Calculated properties

Zn8SeTe7 (P3m1), -2% biaxial strain in the (10-10) plane
functional: PET-OMAD-S (machine-learned potential)
lowest optical phonon frequency at Γ (imaginary shown as negative): 19.71 1/cm

NbVWZr (F-43m)
functional: MACE-MPA-0 (machine-learned potential)
lowest optical phonon frequency at Γ (imaginary shown as negative): 128.4 1/cm

Ga5Rh4Ru (P4/mmm)
functional: HSE06
lowest optical phonon frequency at Γ (imaginary shown as negative): 58.24 1/cm

ordered Cs0.25Rb0.25K0.5I (P2/m)
functional: PBEsol
lowest optical phonon frequency at Γ (imaginary shown as negative): 24.01 1/cm

CaGeMg (P63/mmc)
functional: r2SCAN
lowest optical phonon frequency at Γ (imaginary shown as negative): -85.86 1/cm

CoHfNiSi3 (R3m), pressure: 4 GPa
functional: r2SCAN
lowest optical phonon frequency at Γ (imaginary shown as negative): 117.8 1/cm

CaCuAgIn (F-43m)
functional: PET-OMAD-S (machine-learned potential)
lowest optical phonon frequency at Γ (imaginary shown as negative): 73.06 1/cm

AgGaSeTe (Cc)
functional: PBEsol
lowest optical phonon frequency at Γ (imaginary shown as negative): 28.93 1/cm

BaBeO4Si (Cm)
functional: PBEsol
lowest optical phonon frequency at Γ (imaginary shown as negative): 47.08 1/cm
average high-frequency dielectric constant: 3.027
mean long-wavelength refractive index: 1.740

Rh4S3OCl4 (P3m1)
functional: rVV10
lowest optical phonon frequency at Γ (imaginary shown as negative): 121.6 1/cm

EuGe2-type BaSi2, biaxially strained by +0.75% in the (10-10) plane
functional: PBEsol
lowest optical phonon frequency at Γ (imaginary shown as negative): 140.7 1/cm

GeSn8C (R3m)
functional: PBEsol
lowest optical phonon frequency at Γ (imaginary shown as negative): 25.18 1/cm

AtCd2P (I-42d)
functional: PET-MAD-S 1.6+D3(BJ) (machine-learned potential)
lowest optical phonon frequency at Γ (imaginary shown as negative): 23.46 1/cm

Mg3CdO4 (C2/m)
functional: r2SCAN
lowest optical phonon frequency at Γ (imaginary shown as negative): 147.6 1/cm
isotropic average of the lattice thermal conductivity tensor at 300 K: 7.793 W/mK
orientation-averaged phonon thermal conductivity at 300 K for isotopically pure material: 7.994 W/mK

MgN2Ti (R-3m)
functional: r2SCAN
lowest optical phonon frequency at Γ (imaginary shown as negative): -48.63 1/cm

C6NbTa5 (P-3m1)
functional: PBEsol
lowest optical phonon frequency at Γ (imaginary shown as negative): 82.77 1/cm
ab-plane electron-phonon resistivity at 300 K: 17.06 μΩ·cm
phonon resistivity ρph parallel to c at T = 300 K: 17.80 μΩ·cm
λ: 0.769
mean free path le of conduction electrons at 300 K: 4.474 nm

Be4CsP3 (P4/mmm), +1% strain applied along the [100] axis
functional: r2SCAN
lowest optical phonon frequency at Γ (imaginary shown as negative): 71.90 1/cm

PV (I41md)
functional: HSEsol
lowest optical phonon frequency at Γ (imaginary shown as negative): 246.6 1/cm

ordered BeSe0.4Te0.6 (I-4m2)
functional: HSE06
lowest optical phonon frequency at Γ (imaginary shown as negative): 71.99 1/cm

N4Zr3 (R-3m), biaxially strained by -1.6% in the (0001) plane
functional: PBEsol
lowest optical phonon frequency at Γ (imaginary shown as negative): 93.66 1/cm
isotropic average of the lattice thermal conductivity tensor at 300 K: 11.99 W/mK
phonon thermal conductivity κph in the plane normal to c at 300 K: 13.44 W/mK
lattice contribution to the c-axis thermal conductivity at 300 K: 9.082 W/mK
orientation-averaged phonon thermal conductivity at 300 K for isotopically pure material: 12.22 W/mK

AlCLu3 (Pm-3m), lattice fixed to that of Y3AlC
functional: PBEsol
lowest optical phonon frequency at Γ (imaginary shown as negative): 78.69 1/cm

CdMg5O6 (P-3m1)
functional: r2SCAN
lowest optical phonon frequency at Γ (imaginary shown as negative): 88.92 1/cm
isotropic average of the lattice thermal conductivity tensor at 300 K: 13.64 W/mK
phonon thermal conductivity κph in the plane normal to c at 300 K: 16.82 W/mK
lattice contribution to the c-axis thermal conductivity at 300 K: 7.295 W/mK
orientation-averaged phonon thermal conductivity at 300 K for isotopically pure material: 14.42 W/mK

Al4As2NP (Pm), lattice fixed to that of Ga4NPAs2
functional: GFN1-xTB (tight binding)
lowest optical phonon frequency at Γ (imaginary shown as negative): 62.46 1/cm

ordered Ti3In0.5Ga0.5 (P-6m2), lattice fixed to that of Ti6InBi
functional: r2SCAN
lowest optical phonon frequency at Γ (imaginary shown as negative): 108.2 1/cm